Calculated properties

ZnO:Hf (P6₃mc) with [Hf] = 8.8×10²⁰ cm⁻³ (2.08% of Zn sites), neutral dopants in a periodic supercell, undoped r2SCAN lattice parameters, without SOC by r²SCAN (remark: not checked against measurements) => Fermi-surface band velocity as a fraction of the undoped band's, corrected for folding by the dopant superlattice 0.99, fraction of spectral weight remaining in the unfolded band at the Fermi surface (FS) 98 %, projection of the band onto Hf atoms at the Fermi surface 0.9 %, projected weight of the undoped band on the atom to be replaced, at the Fermi surface 0.9 %
3C-SiC:Sb (F-43m, [Sb] = 1.8×10²¹ cm⁻³, 3.7% of C sites), neutral dopants in a periodic supercell, undoped r2SCAN lattice parameters, without SOC by TASK on r²SCAN geometries (remark: not checked against measurements) => Fermi-surface band velocity as a fraction of the undoped band's, corrected for folding by the dopant superlattice 1, fraction of spectral weight remaining in the unfolded band at the Fermi surface (FS) 80 %, projection of the band onto Sb atoms at the Fermi surface 5.5 %, projected weight of the undoped band on the atom to be replaced, at the Fermi surface 1.1 %
MoS2 (2H polytype, P63/mmc) containing 7.7×10²⁰ Ta atoms per cm³ on 4.17% of its Mo lattice sites, bulk layered compound, periodic impurities in the neutral charge state, lattice vectors from r2SCAN+rVV10 before doping, SOC off by TASK on r²SCAN+rVV10 geometries (remark: not checked against measurements) => Fermi-surface band velocity as a fraction of the undoped band's, corrected for folding by the dopant superlattice 0.95, fraction of spectral weight remaining in the unfolded band at the Fermi surface (FS) 85 %, projection of the band onto Ta atoms at the Fermi surface 5.1 %, projected weight of the undoped band on the atom to be replaced, at the Fermi surface 2.9 %
Ge (Fd-3m) with Sb on 3.12% of the Ge sites (1.4×10²¹ cm⁻³), periodic array of neutral dopants, at the undoped r2SCAN lattice, no spin-orbit coupling, conduction band edge taken at L by r²SCAN (remark: not checked against measurements) => Fermi-surface band velocity as a fraction of the undoped band's, corrected for folding by the dopant superlattice 1, fraction of spectral weight remaining in the unfolded band at the Fermi surface (FS) 98 %, projection of the band onto Sb atoms at the Fermi surface 7.0 %, projected weight of the undoped band on the atom to be replaced, at the Fermi surface 3.1 %
WS2 (2H polytype, P63/mmc) containing 7.7×10²⁰ V atoms per cm³ on 4.17% of its W lattice sites, bulk layered compound, periodic impurities in the neutral charge state, lattice vectors from r2SCAN+rVV10 before doping, SOC off by HSE06 on r²SCAN+rVV10 geometries (remark: not checked against measurements) => Fermi-surface band velocity as a fraction of the undoped band's, corrected for folding by the dopant superlattice 1, fraction of spectral weight remaining in the unfolded band at the Fermi surface (FS) 90 %, projection of the band onto V atoms at the Fermi surface 11 %, projected weight of the undoped band on the atom to be replaced, at the Fermi surface 2.9 %
ZnO:Zr (P6₃mc) with [Zr] = 5.9×10²⁰ cm⁻³ (1.39% of Zn sites), neutral dopants in a periodic supercell, undoped r2SCAN lattice parameters, without SOC by r²SCAN (remark: not checked against measurements) => Fermi-surface band velocity as a fraction of the undoped band's, corrected for folding by the dopant superlattice 0.99, fraction of spectral weight remaining in the unfolded band at the Fermi surface (FS) 98 %, projection of the band onto Zr atoms at the Fermi surface 0.5 %, projected weight of the undoped band on the atom to be replaced, at the Fermi surface 0.6 %
InGaZnO4 (R3m) with Ge on 11.1% of the In sites (1.4×10²¹ cm⁻³), crystal with Ga and Zn in separate layers, periodic array of neutral dopants, at the undoped r2SCAN lattice, no spin-orbit coupling by LAK on r²SCAN geometries (remark: not checked against measurements) => Fermi-surface band velocity as a fraction of the undoped band's, corrected for folding by the dopant superlattice 0.99, fraction of spectral weight remaining in the unfolded band at the Fermi surface (FS) 96 %, projection of the band onto Ge atoms at the Fermi surface 3.9 %, projected weight of the undoped band on the atom to be replaced, at the Fermi surface 2.9 %
Sn-substituted SiGe (F-43m, 1.56% Sn occupancy on the Si site, 3.7×10²⁰ cm⁻³), ordered alloy phase, periodic dopants in the neutral charge state, undoped r2SCAN lattice vectors, spin-orbit effects omitted by HSE06 on r²SCAN geometries (remark: not checked against measurements) => CB velocity ratio (doped/undoped, corrected for zone folding, at the EF expected for 1 e⁻ per dopant) 1, fraction of spectral weight remaining in the unfolded conduction band at the one-electron-per-dopant filling level 99 %, Sn contribution to the conduction band at the energy reached by filling it with one electron per dopant 0.9 %, conduction-band character from the original atom on the dopant site before substitution, at the one-electron-per-dopant Fermi level 0.7 %